DFT results

## CuSn, thin film exposing the (10-10) face, ≈7 Å thick, Sn → Al substitution at the outermost Sn sites
PBEsol results
work function Φ: 4.25 eV

## HfBaO2 (11-20) in R3m, 3.7 Å slab
PBE results
work function Φ: 2.08 eV

## HfNbS4 in P2/m, sheet, 1 layer
rev-vdW-DF2 results
work function Φ: 5.68 eV

## TaAsP, (100) film, about 12 Å thick (on the ordered crystal's own axes), with Si for the outermost As
RPBE results
work function Φ: 4.52 eV

## InSb, thin film exposing the (010) face, ~9 Å thick
LDA results
work function Φ: 4.59 eV

## L10 NiPt (110) in P4/mmm, 9.5 Å slab
PBEsol results
work function Φ: 5.47 eV

## NbSi2, (0001) film, about 9 Å thick
PBEsol results
work function Φ: 4.05 eV

## Sn2Ni3Sb2 (001) in C2/m, 5.1 Å slab
PBEsol results
work function Φ: 4.34 eV

## Ga2NbSc, thin film exposing the (110) face, ~8 Å thick
PBEsol results
work function Φ: 3.82 eV

## NiSi2 in Fm-3m, (111) surface, 9.3 Å film
PBE results
work function Φ: 4.49 eV
experiment: NiSi2 (Fm-3m): work function = 5.03 eV

## Cr3B4 (100) in Immm, 5.8 Å slab
LDA results
remark: doubtful
work function Φ: 4.65 eV
experiment: Cr3B4 (Immm): work function = 3.12 eV (extrapolated to 0 K from linear high-temperature dependence)

## NbTaHfC3 (010) in Imm2, 9.0 Å slab
r2SCAN+rVV10 results
work function Φ: 3.47 eV